First-principles data

Calculations on a neutral Sn vacancy (VSn) in BiInSn (space group P3m1) (27-atom supercell) with DFT-PBEsol yield a mean outward displacement of first-shell atoms from the defect site of -0.007 angstrom and a largest displacement magnitude among host-lattice atoms of 0.103 angstrom.